RhAgRb2H6 (P-3m1)
functional: PBEsol
average volume per atom: 16.0 Å³ per atom

MoRbF6 (R-3)
functional: PBEsol
single-crystal elastic constant C13: 4.25 GPa
single-crystal elastic constant C33: 23.23 GPa
single-crystal elastic constant C44: 3.66 GPa
maximum spin magnetic moment on a single atom: 0.598 μB
polycrystalline Poisson's ratio ν (Hill average): 0.271
polycrystalline longitudinal elastic wave velocity v_l: 2.229 km s⁻¹

W2B3 (Imm2)
functional: LDA
calculated bandgap: 0.00 eV

CoCeGe3 (I4mm), +1% [100] uniaxial strain, lateral dimensions fixed
functional: r²SCAN
electronic density of states near the Fermi level (within about 0.2 eV): 0.999 states/eV per atom
strain energy: 1.097 meV/atom
uniaxial normal stress (compression negative): 1.891 GPa